Computed values

At the DFT (r2SCAN) level, PdCuIn4(1 0 0) (I422) (9.9 Å thick layer) shows a surface energy per unit area of 0.77 J m-2.

At the EAM (force field) level, Ag4Al3(0 0 1) (I4/mmm) (13.9 Å thick layer) shows a surface energy per unit area of 1.12 J m-2.

According to PET-OMat-S (machine-learned potential), Co4PtAl5(1 1 0) (P4/mmm) (4.0 Å thick layer) has a surface energy per unit area of 1.96 J m-2.

According to hybrid DFT (HSE06), Ta2W3(10-11) (R-3m) (15.0 Å thick layer) (remark: doubtful: it includes the strain energy of another functional's geometry) has a surface energy per unit area of 3.82 J m-2.

According to DFT (r2SCAN), Hf4In2BN(10-10) (P-3m1) (5.8 Å thick layer) has a surface energy per unit area of 2.11 J m-2.

According to DFT (r2SCAN), Sc2SbS(0 0 1) (Pnma) (13.1 Å thick layer) has a surface energy per unit area of 1.47 J m-2.

At the rev-vdW-DF2 level, the (11-20) surface of CaAu2Al (R-3m) (8.9 Å film) (remark: doubtful: it includes the strain energy of another functional's geometry) shows a surface energy per unit area of 1.10 J m-2.

At the HISS level, the (100) surface of TiMo (Pmmn) (6.6 Å film) (remark: doubtful: it includes the strain energy of another functional's geometry) shows a surface energy per unit area of 2.71 J m-2.

According to r²SCAN+D3(BJ), SrMgGa4(11-20) (P-6m2) (11.0 Å thick layer) has a surface energy per unit area of 0.93 J m-2.

According to hybrid DFT (HSE06), Zr2Ge(10-10) (P-62m) (12.8 Å thick layer) (remark: doubtful: it includes the strain energy of another functional's geometry) has a surface energy per unit area of 2.04 J m-2.

According to hybrid DFT (HSE06), ScAgCuIn(1 1 0) (F-43m) (11.5 Å thick layer) (remark: doubtful: it includes the strain energy of another functional's geometry) has a surface energy per unit area of 1.25 J m-2.

According to DFT (r2SCAN), the (001) surface of V8AlGe2 (C2/m) (11.2 Å film) (remark: doubtful) has a surface energy per unit area of 2.21 J m-2.

At the rev-vdW-DF2 level, Y3PtIn3Sn2(10-10) (P-62m) (6.5 Å thick layer) (remark: doubtful: it includes the strain energy of another functional's geometry) shows a surface energy per unit area of 0.85 J m-2.

At the DFT (r2SCAN) level, W2Mo(0 0 1) (Cmcm) (11.1 Å thick layer) shows a surface energy per unit area of 3.35 J m-2.

According to HSEsol, the (10-10) surface of Mo2CoNi2Si4 (P-3m1) (9.8 Å film) (remark: doubtful: it includes the strain energy of another functional's geometry) has a surface energy per unit area of 1.69 J m-2.

According to DFT (r2SCAN), the (100) surface of LaPdCuSn2 (P4/nmm) (4.5 Å film) has a surface energy per unit area of 1.00 J m-2.

At the r²SCAN+rVV10 level, Ni2PtF8(0 0 1) (C2/m) (4.2 Å thick layer) (remark: not the ground state) shows a surface energy per unit area of 0.38 J m-2.

According to SCAN, calcium oxide(10-11) (P6_3/mmc) (8.3 Å thick layer) (remark: doubtful: it includes the strain energy of another functional's geometry) has a surface energy per unit area of 1.39 J m-2. In the lab, CaO (Fm-3m) shows a mean surface energy of 1.31 J/m² (heat of solution).

At the PET-OMAD-S (machine-learned potential) level, the (010) surface of ZnTe (Pmmn) (6.6 Å film) shows a surface energy per unit area of 0.18 J m-2. In experiments on ZnTe (F-43m), the surface energy is 0.56 J/m² ((110) face, fracture energy, fracture experiments).

At the GAM level, the (110) surface of ZrTi2Ru3 (P4/mmm) (8.8 Å film) (remark: doubtful: it includes the strain energy of another functional's geometry) shows a surface energy per unit area of 2.66 J m-2.

According to DFT (PBEsol), Ta2SnSe4(1 0 0) (Imm2) (8.5 Å thick layer) has a surface energy per unit area of 1.01 J m-2.

According to hybrid DFT (HSE06), the (110) surface of YSc2Al (P4mm) (7.0 Å film) (remark: doubtful: it includes the strain energy of another functional's geometry) has a surface energy per unit area of 1.10 J m-2.

According to DFT (r2SCAN), Ag5Sn(0 1 0) (Cmmm) (6.0 Å thick layer) has a surface energy per unit area of 1.09 J m-2.

According to r²SCAN+SOC, ScHf3Pt2(1 1 0) (Pmc2_1) (7.9 Å thick layer) (remark: doubtful: it includes the strain energy of another functional's geometry) has a surface energy per unit area of 2.14 J m-2.